| formula | case | functional | remark | log10 rate constant (cm3 molecule-1 s-1, 100 °C, high-P limit) | log10 rate constant (cm3 molecule-1 s-1, 200 °C, high-P limit) | log10 rate constant (cm3 molecule-1 s-1, 300 °C, high-P limit) | log10 rate constant (cm3 molecule-1 s-1, 400 °C, high-P limit) |
|---|---|---|---|---|---|---|---|
| WF5 + SiCl3F abstraction channel of the gas-phase WF6 + SiCl3 reaction | - | transition-state theory with Eckart tunneling on r²SCAN-D4//ωB97X-D3(BJ) | not checked against measurements; strong spin-orbit coupling is left out | -13.9 | -14.0 | -14.0 | -14.0 |
| gas-phase H2O activation by PtCl2(CO) through oxidative addition to yield PtH(OH)Cl2(CO) | - | transition-state theory with Eckart tunneling on PBE0-D3(BJ)//ωB97X-D3(BJ) | the same calculation in ωB97M-V missed its lab check on rates; may be far slower at low pressure; the pair may be trapped as a complex | -25.4 | -22.9 | -21.2 | -19.9 |
| gas-phase conversion of SiHCl3 to SiCl3I via protonolysis by HI with release of H2 | - | transition-state theory with Eckart tunneling on CCSD(T)//ωB97X-D3(BJ) | the same calculation in ωB97M-V missed its lab check on rates; its basis overbinds saddles with such heavy atoms, so the barrier is probably too low | -40.2 | -34.5 | -30.7 | -28.0 |
| gas-phase ligand-exchange reaction SnCl4 + Zn(C2H5)2 → Sn(C2H5)Cl3 + Zn(C2H5)Cl | - | transition-state theory with Eckart tunneling on PW6B95-D3(BJ)//ωB97X-D3(BJ) | not checked against measurements | -16.0 | -15.9 | -15.8 | -15.7 |
| gas-phase ligand exchange TiCpCl3 + Al(CH3)3 → Ti(CH3)CpCl2 + Al(CH3)2Cl | - | transition-state theory with Eckart tunneling on r²SCAN-D4//ωB97X-D3(BJ) | not checked against measurements; overstated, as the saddle lies below the reactants | -18.4 | -18.0 | -17.7 | -17.5 |
| MoBr3 + CH3Br abstraction channel of the gas-phase MoBr4 + CH3 reaction | - | transition-state theory with Eckart tunneling on r²SCAN-D4//ωB97X-D3(BJ) | not checked against measurements | -13.8 | -13.4 | -13.1 | -12.9 |
| the gas-phase protolysis Ir(acac)(CO)2 + CH3OH → Ir(CH3O)(CO)2 + Hacac | Hacac: acetylacetone (enol), acac: acetylacetonate | transition-state theory with Eckart tunneling on PW6B95-D3(BJ)//ωB97X-D3(BJ) | the same calculation in ωB97M-V missed its lab check on rates; in ωB97M-V at 300 °C it's limited by the products' separation, so only an upper bound | -27.3 | -23.1 | -21.0 | -19.8 |
| gas-phase reaction HfCpCl3 + HOSiH2OSiH2OH → Hf(OSiH2OSiH2OH)Cl3 + CpH | second reactant: a molecular model of a pair of neighbouring silanols; surface modeled: silica | transition-state theory with Eckart tunneling on PW6B95-D3(BJ)//ωB97X-D3(BJ) | not checked against measurements; a proton relay through the neighboring OH wasn't searched, and can be far lower; another of the model's groups binds in the highest saddle, which may lie too low | -19.9 | -19.4 | -19.0 | -18.7 |